Calculated properties

With r2SCAN meta-GGA, we obtain for PuTl3 (Pm-3m) a volume of 27.1 Å³/atom.
With MACE-MPA-0 (machine-learned potential), we obtain for In2 Pb1 Se2 Te2 (I$\bar{4}$m2) a volume of 32.1 Å³/atom.